Simulation summary

According to RPBE, the (0001) surface plane of cesium palladium sulfide CsPd6S2 [P-3] has a ΔE_H (RPBE) of -0.03 eV.